* HfAu₃ (Pmmn), with the a axis shorter than b: r2SCAN + Boltzmann transport (remark: this method missed its lab check) phonon-limited resistivity at 295 K (along a) 21.7 μΩ cm, phonon-limited resistivity at 295 K (along b) 14.4 μΩ cm, phonon-limited resistivity at 295 K (along c) 34.3 μΩ cm, phonon-limited resistivity at 295 K (averaged over directions) 20.8 μΩ cm
* YCoGe₂ (Cmcm): r2SCAN with spin–orbit coupling + Boltzmann transport (remark: the same calculation in r2SCAN missed its lab check) phonon-limited resistivity at 295 K (along a) 17.6 μΩ cm, phonon-limited resistivity at 295 K (along b) 61.4 μΩ cm, phonon-limited resistivity at 295 K (along c) 14.2 μΩ cm, phonon-limited resistivity at 295 K (averaged over directions) 20.9 μΩ cm